Compound; Symmetry; System; Theory; Result; experimental value
Fe₁₂Al₃Ga; Imm2, #44; spin-polarized, FM; DFT (PBEsol); "a 5.105 Å; unit-cell edge length b 8.232 Å; c-axis lattice parameter 8.840 Å; density 7.339 g/cc; average nearest-neighbor distance 2.470 Å"; -
Co₃IrGe₄; C2/m, #12; -; r2SCAN meta-GGA; "a 11.76 Å; unit-cell edge length b 3.734 Å; c-axis lattice parameter 5.077 Å; density 9.946 g/cc; average nearest-neighbor distance 2.399 Å; conventional unit cell angle β 98.79 °"; -
In3AlN3As; Pm; -2.4% biaxial strain in the (100) plane; r2SCAN meta-GGA; "a 5.964 Å; unit-cell edge length b 3.581 Å; c-axis lattice parameter 6.129 Å; density 6.198 g/cc; average nearest-neighbor distance 2.074 Å; d_min(As–first shell) 2.351 Å"; -
CoNi₂Ga; P4/mmm, #123; -2% isotropic strain within the (001) plane; r2SCAN meta-GGA; "a 3.537 Å; c-axis lattice parameter 3.564 Å; density 9.163 g/cc; average nearest-neighbor distance 2.501 Å; d_min(Co–first shell) 2.501 Å; longest Co bond length in the first coordination shell 2.511 Å"; -
Ca2Ti2As2OCl2; I4/mmm; -0.75% biaxial strain in the (001) plane; DFT (PBEsol); "a 4.096 Å; c-axis lattice parameter 19.73 Å; density 4.141 g/cc; average nearest-neighbor distance 2.484 Å; d_min(As–first shell) 2.706 Å; longest As bond length in the first coordination shell 2.706 Å"; -
BaPdSn2; Pnma; -; r2SCAN meta-GGA; "a 8.904 Å; unit-cell edge length b 7.499 Å; c-axis lattice parameter 6.496 Å; density 7.368 g/cc; average nearest-neighbor distance 2.924 Å"; -
Co₃Pt₄Cu₅; P3m1, #156; ε_[11-20] = +1.5%, uniaxial; DFT (PBEsol); "a 2.636 Å; c-axis lattice parameter 25.19 Å; density 13.83 g/cc; average nearest-neighbor distance 2.517 Å; d_min(Co–first shell) 2.380 Å; longest Co bond length in the first coordination shell 2.675 Å"; -
6R-tantalum diselenide; -; +1% isotropic strain within the (0001) plane; r2SCAN+D3(BJ); "a 3.501 Å; c-axis lattice parameter 37.71 Å; density 8.436 g/cc; average nearest-neighbor distance 2.597 Å; d_min(Se–first shell) 2.593 Å; longest Se bond length in the first coordination shell 2.603 Å"; "unstrained TaSe2 (2H, P63/mmc): density = 8.66 g/cm³; unstrained TaSe2 (6R, R3m): a = 3.455 Å"